Calculations on an Oᵢ⁰ center in Hf₃ZrO₈ (I-42m) (supercell size: 24 atoms, reference: pure elements) with DFT (LDA) (remark: doubtful: it includes the strain energy of another functional's geometry) yield an E_form of 1.20 eV.